DFT results

Calculations on the (10-10) surface of Cr3Fe3GeAs2 in P-62m (10.2 Å film) with DFT-PBEsol yield a theoretical energy band gap of 0.00 eV.
Calculations on the (110) surface of B2 VRu (10.5 Å film) with HSE12s yield a theoretical energy band gap of 0.00 eV. As measured, bulk VRu (CsCl type, Pm-3m) has a band gap of 0 eV (a metal, no gap).
Calculations on trigonal Pd-Ni-Ag-In compound PdNiAgIn2 in P3m1, #156 with HISS yield a theoretical energy band gap of 0.00 eV.
Calculations on monoclinic BaSr4SnS6 (barium strontium tin sulfide) in C2/m, #12 with DFT-r2SCAN yield a theoretical energy band gap of 2.26 eV.
Calculations on trigonal RbCdSbBr6 in P312, #149 with optPBE-vdW yield a theoretical energy band gap of 2.91 eV.
Calculations on the (010) surface of monoclinic Ba6O5F in C2/m, #12 (17.4 Å film) with DFT-r2SCAN yield a theoretical energy band gap of 0.00 eV.
Calculations on the (11-20) surface of hexagonal Hf4GeC2P in P-6m2, #187 (8.3 Å film) with DFT-HSE06 yield a theoretical energy band gap of 0.00 eV.
With DFT-r2SCAN, we obtain for the (001) surface of monoclinic Mg-Rh-Au compound Mg8Rh2Au in C2/m, #12 (12.4 Å film) a theoretical energy band gap of 0.00 eV.
Calculations on Ti8Ni2CuAg in I4/mmm with DFT-PBEsol yield a theoretical energy band gap of 0.00 eV.
With HISS, we obtain for monoclinic Ta-Pt-Ni compound Ta2Pt4Ni3 in C2/m, #12 a theoretical energy band gap of 0.00 eV.
With DFT-HSE06, we obtain for tetragonal Ba-Mg-Pt-Al compound BaMgPt2Al in I-4m2, #119 a theoretical energy band gap of 0.00 eV.
Calculations on the (110) surface of tetragonal Ti-Nb compound TiNb in P4/mmm, #123 (14.5 Å film) with r²SCAN+SOC yield a theoretical energy band gap of 0.00 eV.